Hf1 S8 Ti1 V1 Zr1 [P2/m], fixed HfZrTiSnS<sub>8</sub> cell by r²SCAN+rVV10 → net magnetic moment μ 0.09 μB per atom
B2 Co3 Fe1 [Fmm2] by SOGGA → net magnetic moment μ 0.91 μB per atom
Cu3 Ni3 V2 [Pmmm], +1.2% uniaxial deformation along [010] by PBEsol → net magnetic moment μ 0.63 μB per atom
TlCoCl3 [P63/mmc], spins up-up-down-down by WC → net magnetic moment μ 0.00 μB per atom